{"formula": "(SF3)(BF4)", "sg": "I222", "case": "(110) surface", "xc": "r2SCAN+rVV10", "E_surf [J/m²]": 0.04}
{"formula": "HfO2", "sg": "C2/m, monoclinic", "case": "(100) face", "xc": "r2SCAN meta-GGA", "E_surf [J/m²]": 1.17}
{"formula": "CrNbO4", "sg": "P2/c, monoclinic", "case": "(110) face", "xc": "r2SCAN+U", "E_surf [J/m²]": 1.49}
{"formula": "ThVN3", "sg": "R3c, rhombohedral", "case": "(02-21) face", "xc": "r2SCAN meta-GGA", "E_surf [J/m²]": 1.52}